Task: estimate the DFT (r2SCAN) result for Fe₇Ge (101) in I4/mmm.
Answer: surface energy 2.13 J/m2

Q: What does DFT (r2SCAN) give for Sr₃ZrSe₅ in C2/m?
A: The density is 4.67 g/cm³, the energy above competing phases is 60 meV/atom, the cohesive energy is 4.68 eV/atom and the states at Fermi level is 0.11 per eV per atom.

Task: estimate the r2SCAN+rVV10 result for C₁₂H₈N₄S₂ (110) in P2₁/c.
Answer: surface energy 0.16 J/m2

Q: What does DFT (r2SCAN) give for Ag₂CdSiSeS₃ (010) in Cm?
A: The surface energy is 0.46 J/m2.

Q: What does DFT (PBEsol) give for NiPd₂CuAu₄ in P4/mmm?
A: The volume is 14.9 Å³/atom.

Q: What does r2SCAN+rVV10 give for Ni₅As₄ in P2₁/m?
A: The formation energy is -0.26 eV/atom.

Task: estimate the r2SCAN+rVV10 result for Mg₃O₂(TeO₃) in Pmn2₁.
Answer: magnetic moment 0.00 μB/atom

Task: estimate the r2SCAN+rVV10 result for RbCdInBi₂ in P2/m.
Answer: volume 36.1 Å³/atom